First-principles data

ordered Zn0.2Hg0.8Se0.4Te0.6 (space group #8); optB88-vdW; calculated band gap: 0.00 eV
intermetallic MnFe6Ga (space group #187), neutral Fe vacancy (VFe) (site 1 of 2), supercell of 24 atoms; PBEsol (remark: doubtful); density of states within about 0.4 eV of the Fermi energy: 1.048 states/eV per atom; degree of spin polarisation around EF: -3.42 %; net spin magnetic moment per cell: 16.04 μB; largest atomic spin magnetic moment: 2.644 μB
intermetallic Zr4PdAg (space group #123), neutral Pd-on-Ag antisite (PdAg), supercell of 24 atoms; MS-B86bl; density of states within about 0.4 eV of the Fermi energy: 0.659 states/eV per atom
intermetallic Mg6Rh2Pd(10-10) surface (space group #164), 7.8 Å slab; r2SCAN+rVV10; work function Φ: 3.90 eV
La2O3-type U2N3; LDA; density of states within about 0.2 eV of the Fermi energy: 1.323 states/eV per atom; degree of spin polarisation around EF: 46.38 %; largest atomic spin magnetic moment: 1.349 μB
Y2PtSi3 (space group Fmmm), neutral Pt vacancy, 24-atom cell; OFR2; density of states within about 0.4 eV of the Fermi energy: 0.369 states/eV per atom
tungsten molybdenum rhenium selenide (WMo2ReSe8) (space group #6), sheet, 2-layer stack; r2SCAN+D3(BJ); work function Φ: 3.91 eV
intermetallic Ti2Al (space group #194); r2SCAN-L (remark: doubtful: it includes the strain energy of another functional's geometry); E_f: -0.34 eV/atom
strontium vanadium nickel arsenide (SrVNiAs2) (space group #119); r²SCAN; density of states within about 0.4 eV of the Fermi energy: 0.484 states/eV per atom; degree of spin polarisation around EF: 40.38 %; largest atomic spin magnetic moment: 1.546 μB
Pd5Al2 (space group C2/c); EAM (force field); lowest zone-centre optic mode frequency (negative when imaginary): 73.98 cm⁻¹
intermetallic RhPt4Cu7 (space group #164); PBEsol; elastic stiffness constant C33: 340.0 GPa; elastic stiffness constant C44: 65.20 GPa; ν_VRH: 0.328
CaIn2SnBi2 (space group Pmc21), (110) surface, 12.7 Å film; PBEsol; γ_surf: 0.50 J m⁻²
Zr3Se4Te2, sheet; r²SCAN; IP: 5.28 eV
cesium iron oxide (Cs6Fe2O5) (space group #8); PBEsol; largest atomic spin magnetic moment: 2.937 μB
Y5N (space group R-3m); r²SCAN; E_f: -0.59 eV/atom
nickel silicide (Ni4Si) (space group #87); HSE06; calculated band gap: 0.00 eV
HNiOF (space group #160), Bi on the Ni site (BiNi), 1 out of 7; PBEsol; net spin magnetic moment per cell: 11 μB; largest atomic spin magnetic moment: 1.517 μB
GeSi5 (space group R32); HSE06; lattice constant a: 6.678 Å; unit-cell parameter c: 19.12 Å; theoretical density: 2.875 g/cm3; avg. NN distance rNN: 2.359 Å; closest contact distance among atoms other than hydrogen: 2.351 Å
intermetallic Ta2MoMn(110) surface (space group #123), 6.6 Å slab; HSE06; calculated band gap: 0.00 eV
Ba2SiSe4 (space group P21/m), Ge substituting for Si, 1 in 4; r2SCAN+rVV10; energy of substitution: 0.81 eV
BaCu4P2 (space group C2/m); MS0; calculated band gap: 0.00 eV
intermetallic Nb4Mo(110) surface (space group #87), 20.6 Å slab; LDA; density of states within about 0.2 eV of the Fermi energy: 1.113 states/eV per atom
intermetallic Fe6In2Sn3Pb (space group #44); PET-OMat-S (machine-learned potential) (remark: not the ground state); Hill shear modulus: 50.04 GPa; Young's modulus (Voigt–Reuss–Hill average): 125.6 GPa; highest Gamma-point phonon wavenumber of the calculated cell: 239.6 cm⁻¹; mixing energy relative to Fe3InSn2 and Fe3InPb2 in the P6/mmm structure: 4.312 meV per atom; ν_VRH: 0.255; polycrystalline longitudinal sound velocity: 4.239 km/s
Zr2PdNi3In2 (space group P-4m2), neutral Ni vacancy (site 3 of 3), 32-atom cell, from the pure elements; GAM (remark: doubtful: it includes the strain energy of another functional's geometry); formation enthalpy: 1.95 eV